DFT results

Calculations on the gas-phase dissociative electron attachment e⁻ + WCl5(OEt) → WCl5⁻ + OEt with B2GP-PLYP-D3(BJ)//ωB97X-D3(BJ) (remark: not checked against measurements; a structure keeps a stray imaginary mode) yield a thermochemical threshold energy at 0 K of -0.14 eV. With B2GP-PLYP-D3(BJ)//ωB97X-D3(BJ), we obtain for the gas-phase dissociative electron attachment e⁻ + SiMe(OMe)3 → Si(OMe)3⁻ + CH3 (remark: not checked against measurements) a thermochemical threshold energy at 0 K of 2.76 eV. With B2GP-PLYP-D3(BJ)//ωB97X-D3(BJ), we obtain for dissociative electron attachment to gas-phase TaCl5(CO) yielding Cl⁻ and TaCl4(CO) (remark: not checked against measurements) a thermochemical threshold energy at 0 K of 0.08 eV. Calculations on the gas-phase dissociative ionization e⁻ + RhF → Rh + F⁺ + 2 e⁻ with PBE0-D3(BJ)//ωB97X-D3(BJ) (remark: not checked against measurements; a ground state's spin is unsure; an atom's spin-orbit lowering may be too small) yield a thermochemical threshold energy at 0 K of 21.28 eV. With r2SCAN-D4//ωB97X-D3(BJ), we obtain for the gas-phase dissociative electron attachment e⁻ + Zr(NH2)2(NMe2) → Zr(NH2)2⁻ + NMe2 (remark: not checked against measurements) a thermochemical threshold energy at 0 K of 3.48 eV. With r2SCAN-D4//ωB97X-D3(BJ), we obtain for the gas-phase ion-pair formation e⁻ + PH(CF3) → PH⁻ + CF3⁺ + e⁻ (remark: not checked against measurements) a thermochemical threshold energy at 0 K of 10.84 eV. With CCSD(T)//ωB97X-D3(BJ), we obtain for dissociative electron capture by gaseous GaHCl2 to give GaCl2⁻ and atomic hydrogen (remark: not checked against measurements) a thermochemical threshold energy at 0 K of 0.23 eV. With CCSD(T)//ωB97X-D3(BJ), we obtain for the gas-phase ion-pair formation e⁻ + MnBr(CO) → MnBr⁻ + CO⁺ + e⁻ (remark: not checked against measurements; spin-contaminated) a thermochemical threshold energy at 0 K of 12.89 eV. Calculations on the reaction CdH2(g) + e⁻ → CdH⁺(g) + H(g) + 2e⁻ with ωB97M-V//ωB97X-D3(BJ) (remark: not checked against measurements) yield a thermochemical threshold energy at 0 K of 10.60 eV. With PBE0-D3(BJ)//ωB97X-D3(BJ), we obtain for the gas-phase dissociative electron attachment e⁻ + ZnEt(NEtMe) → ZnEt⁻ + NEtMe (remark: not checked against measurements) a thermochemical threshold energy at 0 K of 2.09 eV. Calculations on the gas-phase dissociative electron attachment e⁻ + PtMe3(OH) → PtMe3 + OH⁻ with ωB97M-V//ωB97X-D3(BJ) (remark: not checked against measurements) yield a thermochemical threshold energy at 0 K of 1.35 eV. With CCSD(T)//ωB97X-D3(BJ), we obtain for the reaction SiHBrI(g) + e⁻ → SiHI⁺(g) + Br(g) + 2e⁻ (remark: not checked against measurements) a thermochemical threshold energy at 0 K of 11.33 eV.